Calculated properties

1. amorphous SiO2 with a surface OH density of 4.1 nm⁻², band of the symmetric C-H stretch of CH3 bonded to Si (2 modes per cell) at the reacting site after the step O-H* + SiMe3Cl → O-SiMe2Cl* + CH4, slab model with a cell area of 1.5 nm²: GGA-PBEsol (remark: not checked against measurements; one small patch, and a learned potential made the glass; the product may have lower forms) surface-normal component of the infrared intensity per cell 0.2 km/mol
2. clean (10-10)-oriented AlN surface, surface Al atom (bonded to 3 N, and to C of the adsorbate; level with the adsorbate-free surface's top heavy atom; one of 2 alike) beside intact adsorbed RuCp2, areal coverage of 1.08 per square nanometer: r2SCAN ΔSCF on r2SCAN+rVV10 geometries (remark: its lab check passed, but had no case like this; partly dissociated, with a bond stretched by over 18%; its calibration, in a metal, may not carry over) Al 2p3/2 binding energy (referenced to the vacuum level of the adsorbate-free surface, calibrated to one measured line) 77.93 eV
3. the reaction HI* → H* + I* on Ni/Si-terminated NiSi(111): optB88-vdW//rev-vdW-DF2 (remark: the same calculation in rev-vdW-DF2 missed its lab check; the saddle is mainly another motion than the bond's breaking) activation energy from the adsorbed reactant 0.06 eV, transition-state energy referenced to the vapor-phase reactant -0.36 eV
4. W(110) (clean surface), reaction HfI4 → HfI3* + I* at a full inhibitor layer of bis(dimethylamino)dimethylsilane (bound by SiMe2(NMe2)2 → SiC4H12N* + C2H6N*; 1.3 per nm²), surface cell area 1.48 nm², p = 10 Pa: transition-state theory on r2SCAN+rVV10 (remark: not checked against measurements; from a constrained structure, not a true saddle; the inhibitors move aside, over an unknown barrier; the rate leaves out the wait in a deeper state, so may be far too fast; the top may be a constrained point on the way into the layer; with estimated vibrations) log10 of the net rate per site in s⁻¹ at 150 °C, ignoring competing reactions -7.0, log10 of the net rate per site in s⁻¹ at 250 °C, ignoring competing reactions -5.8, log10 of the net rate per site in s⁻¹ at 350 °C, ignoring competing reactions -5.0
5. a-HfO2 (6.7 OH/nm²), reaction O-H* + HfCp(NMe2)3 → O-Hf(C5H5)(NMe2)2* + HNMe2 (HfCp(NMe2)3 = (cyclopentadienyl)tris(dimethylamido)hafnium) at a full inhibitor layer of (dimethylamino)trimethylsilane (bound by SiMe3(NMe2) + H* → SiC3H9* + C2H7N; 2.5 per nm²), 1.19 nm² periodic slab model: rev-vdW-DF2//r2SCAN+rVV10 (remark: not checked against measurements; a surface atom is drawn up, over an unknown barrier; an unconfirmed saddle; one patch of a glass that a learned potential made) energy of the transition state with respect to the separated reactants 1.43 eV, energy barrier with respect to the adsorbed state 2.15 eV, transition-state destabilization by the inhibitor (positive if raised), inhibited minus uninhibited surface at their respective best sites 2.83 eV
6. elemental rhodium (space group Fm-3m, cubic), substitutional chlorine dopant: LAK + defect scattering theory (remark: another form has nearly the same energy) residual resistivity per atomic percent in the dilute limit 4.14 μΩ cm per at.%
7. amorphous InGaZnO4 with 6.9 OH per nm², C atom (bonded to 3 H and C; one of 3 alike) of intact adsorbed GaEt3, coverage 0.86 per nm²: r2SCAN ΔSCF on r2SCAN+rVV10 geometries (remark: its lab check passed, but had no case like this; one small patch, and a learned potential made the glass; the surface is metastable, as it has a lower form) C 1s binding energy (referenced to the vacuum level of the adsorbate-free surface, calibrated to one measured line) 289.22 eV
8. bare Ru(0001) slab, C atom (in C6H6N; bonded to N and 2 C) of the adsorbed product of the step aniline → NHPh* + H* (aniline dissociates at a bond to H), areal coverage of 0.99 per square nanometer: PBEsol ΔSCF on r2SCAN+rVV10 geometries (remark: not checked against measurements; the product may have lower forms) core-level C 1s binding-energy shift (relative to C bonded to N and 2 C in gaseous aniline, after adding the adsorbate-free surface's work function) -0.68 eV
9. amorphous mixed oxide of indium, gallium and zinc in the atomic proportions 5:1:3, O atom (bonded to 1 In and 2 Zn; 3.46 Å from the defect) at an O vacancy (charge 0; the missing O was bonded to 1 Ga and 2 Zn; nearest metals Ga at 1.6 Å, Zn at 1.7 Å, Zn at 1.7 Å, Zn at 3.0 Å and Zn at 3.2 Å): r²SCAN (remark: not checked against measurements; a learned potential made the glass; with the core hole its sign may differ) O 1s binding energy shift in the initial-state approximation, relative to the O mean in the pristine film -0.57 eV, defect-induced initial-state shift in the O 1s binding energy of the same atom 0.01 eV
10. amorphous mixed oxide of indium, gallium and zinc in the atomic proportions 2:1:3, Ga atom (neighbours O at 1.82, 1.83 and 1.91 Å; nearest metal Ga at 2.81 Å; 2.03 Å from the defect) with the most spin in its sphere at an O vacancy (charge +1; the missing O was bonded to 1 In, 1 Ga and 1 Zn; nearest metals Ga at 2.0 Å, Zn at 2.2 Å, In at 2.3 Å, In at 2.9 Å and Zn at 3.2 Å): HSE06 on r2SCAN geometries (remark: not checked against measurements; a learned potential made the glass; this method's Ga and In couplings were 30 to 70% too small in two measured radicals; the isotropic part lacks core polarization; this form is never the stable one in HSE06) Ga-69 isotropic HFCC 1544 MHz, smallest-magnitude ⁶⁹Ga A-tensor principal value 1479 MHz, principal ⁶⁹Ga hyperfine coupling constant of intermediate magnitude 1481 MHz, principal ⁶⁹Ga HFCC (largest in magnitude) 1672 MHz
11. diamond cubic Si (space group Fd-3m), interstitial Sc, charge +1, spin 1, about C3v symmetry, nucleus: Si with 4 Si at 2.34 to 2.45 Å and 1 Sc at 2.82 Å, 2.82 Å from the atom with the most spin, mean of 3 alike: DD-PBE0 on HSE06 geometries (remark: the ground state is unsure; the isotropic part lacks core polarization) isotropic hyperfine interaction with the ²⁹Si nucleus -1.10 MHz, ²⁹Si anisotropic HFCC A_aniso (A∥ = A_iso + 2A_aniso) -4.38 MHz
12. a-Si3N4 surface bearing 4.3 NH2 groups and 4.3 NH groups per nm², reaction N-H* + Mo(NtBu)2(NMe2)2 → N-Mo(NtBu)2(NMe2)* + HNMe2 (Mo(NtBu)2(NMe2)2 = bis(tert-butylimido)bis(dimethylamido)molybdenum) at a full inhibitor layer of acetic acid (bound by AcOH + NH2* → C2H3O2* + NH3; 4.3 per nm²), 1.16 nm² periodic slab model: optB88-vdW//r2SCAN+rVV10 (remark: not checked against measurements; its edge-sharing tetrahedra may be unusually reactive; one patch of a glass that a learned potential made; the slab has a lower form) E(adsorbed products) − E(separated reactants) 0.74 eV, reaction energy from the separated reactants to the separated products 0.10 eV